C8H18Cl2N6O4Pt [P-1] | r²SCAN+rVV10 | E_f: -0.5 eV per atom
V2MoAl intermetallic [Ama2] | r²SCAN | E_f: -0.2 eV per atom
MnFe6P4 (manganese iron phosphide) [P-6m2] | r²SCAN | E_f: -0.3 eV per atom
Cs2KSc3F12 (cesium potassium scandium fluoride) [R-3m] | r²SCAN | E_f: -3.9 eV per atom
AlSe (aluminum selenide) [P63mc] | r²SCAN+rVV10 | E_f: -0.8 eV per atom
C13H12O5 [P21] | r²SCAN+rVV10 | E_f: -0.3 eV per atom
Sc2CoPd [P4/mmm] | r²SCAN | E_f: -0.6 eV per atom
Cs2GdScSe4 (cesium gadolinium scandium selenide) [P-3m1] | r²SCAN+rVV10 | E_f: -1.9 eV per atom
Ni6Ge2Si [P-62m] | r²SCAN | E_f: -0.4 eV per atom
YPd4Cu3 intermetallic [P4/mmm] | r²SCAN | E_f: -0.4 eV per atom
SrLa2O4 (strontium lanthanum oxide) [Cmcm] | r²SCAN | E_f: -3.4 eV per atom
La2In intermetallic [Pnma] | r²SCAN | E_f: -0.5 eV per atom
La2Ni5Al5 [Pm] | r²SCAN | E_f: -0.6 eV per atom
Ti3PN2 [P63/mmc] | r²SCAN | E_f: -1.6 eV per atom
Cs3Nd2ScTe6 (cesium neodymium scandium telluride) [C2/m] | r²SCAN+rVV10 | E_f: -1.6 eV per atom
K2Mg3AcF12 (potassium magnesium actinium fluoride) [R-3m] | r²SCAN | E_f: -3.5 eV per atom
K2Ga2As2O7 [P-3m1] | r²SCAN | E_f: -1.8 eV per atom
CaYRh4 [F-43m] | r²SCAN | E_f: -0.6 eV per atom
BaSrMnZn2As2O2 [I4mm] | r²SCAN | E_f: -1.6 eV per atom
Cr4Ru intermetallic [I4/m] | r²SCAN | E_f: 0.1 eV per atom
Li3AtBr2 [Cc] | r²SCAN+rVV10 | E_f: -1.5 eV per atom
Co2NiPt intermetallic [I-4m2] | r²SCAN | E_f: -0.1 eV per atom
Hf3Sn [P63/mmc] | r²SCAN | E_f: -0.3 eV per atom
Ni5GaP (nickel gallium phosphide) [P4/mmm] | r²SCAN | E_f: -0.4 eV per atom
Sr3MgRe2N6 (strontium magnesium rhenium nitride) [P-3m1] | r²SCAN | E_f: -0.9 eV per atom
HfIrPt intermetallic [Cmcm] | r²SCAN | E_f: -1.0 eV per atom
Eu2Zn(BO3)2 [C2/m] | r²SCAN | E_f: -2.7 eV per atom
LiYNpS4 (lithium yttrium neptunium sulfide) [Imma] | r²SCAN+rVV10 | E_f: -2.0 eV per atom
Ho3Ni6Al2 intermetallic [Im-3m] | r²SCAN | E_f: -0.6 eV per atom
Cs3Rb3VI8 (cesium rubidium vanadium iodide) [R-3m] | r²SCAN+U+rVV10 | E_f: -1.5 eV per atom
Ga2Te2ICl [Cm] | r²SCAN+rVV10 | E_f: -0.6 eV per atom
NbCoRuIn intermetallic [F-43m] | r²SCAN | E_f: -0.2 eV per atom